First-principles data

When CH₃CH(CH₂)O(ads) on the mixed Si–Ti termination of C54-TiSi₂(131) (unit cell edges a < b < c) is calculated with rev-vdW-DF2 (remark: this method missed its lab check), the formation energy referenced to gas-phase CH₄, H₂O and H₂ is 0.56 eV.

When tetrakis(dimethylamido)hafnium adsorbed on a full inhibitor layer of bis(dimethylamino)dimethylsilane (bound by SiMe2(NMe2)2 + H* → SiC4H12N* + C2H7N; 2.1 per nm²) on amorphous SiO₂ with 4.1×10¹⁴ OH/cm² (surface cell area 1.45 nm²) is calculated with transition-state theory on r²SCAN+rVV10 (remark: not checked against measurements; one patch of a glass that a learned potential made; the slab has a lower form; with estimated vibrations), the log10 of the rate coefficient for molecular desorption in s⁻¹ at 150 °C is 11.8.

We ran r²SCAN on a Ga atom (bonded to 4 O at 1.81 to 1.90 Å) (the higher in coupling of 2 such) in non-crystalline In-Ga oxide of metal composition In:Ga = 1:2 (quenched structure 1, no defects) (remark: such values missed their lab check; a learned potential made the glass) and found that its ⁷¹Ga QCC (C_Q) is 15.7 MHz and its asymmetry η_Q of the quadrupole coupling tensor is 0.59.

When an O atom (bonded to 1 In and 2 Zn at 1.92 to 2.11 Å) in non-crystalline In-Zn oxide of metal composition In:Zn = 1:5 (quenched structure 1, no defects) is calculated with r²SCAN with semicore states (remark: such values missed their lab check; a learned potential made the glass), the ¹⁷O quadrupolar coupling constant C_Q is 3.90 MHz.

When a Ga atom (bonded to 4 O; 3.03 Å from the defect) at an O vacancy holding one H (charge -1; as H on metal; the missing O was bonded to 2 In and 1 Ga; nearest metals Ga at 1.8 Å, In at 2.2 Å, Zn at 2.7 Å, Ga at 3.0 Å and In at 3.2 Å) in low-density a-InGaZnO₄ model with ρ = 4.75 g·cm⁻³ is calculated with r²SCAN (remark: such values missed their lab check; a learned potential made the glass; it may ionize in a larger cell; metals trap two of the electrons, and in HSE06 such forms are almost never as stable as charge +1), the ⁷¹Ga QCC (C_Q) is 15.3 MHz and the asymmetry η_Q of the quadrupole coupling tensor is 0.62.

We ran r²SCAN-D4//ωB97X-D3(BJ) on the gas-phase dissociative ionization e⁻ + [GaH3]2 → GaH3⁺ (as loosely held pieces) + GaH3 + 2 e⁻ (remark: not checked against measurements) and found that its reaction threshold energy from thermochemistry at 0 K is 11.34 eV.

We ran r²SCAN on r²SCAN+rVV10 geometries on a surface Co atom (bonded to 7 Si, and to Cl of the adsorbate; 0.5 Å below the adsorbate-free surface's top heavy atom) beside reacted SiH3Cl (split into SiH3 (on Co and Si) and Cl (on Co and Si)) on bare CoSi₂(111) slab whose topmost trilayer is Si–Co–Si (at a coverage of 0.91/nm²) (remark: other products may be lower) and found that its Q_Bader of Co (ground state) is -0.78 e and its atoms-in-molecules (AIM) charge on Co with the core vacancy present and its charge counted is -0.54 e.

We ran HSE06 on r²SCAN geometries on a Ga atom (with a share of the trapped electrons; neighbours O at 1.92, 1.98, 2.00 and 2.05 Å; nearest metal Ga at 2.63 Å; 1.58 Å from the defect) at an O vacancy (charge 0; the missing O was bonded to 3 Ga; nearest metals Ga at 1.5 Å, Ga at 1.6 Å, Ga at 2.5 Å, Ga at 3.3 Å and Ga at 3.3 Å) in amorphous Ga2O3 (remark: such values missed their lab check; a learned potential made the glass) and found that its ⁷¹Ga QCC (C_Q) is -14.4 MHz and its asymmetry η_Q of the quadrupole coupling tensor is 0.70.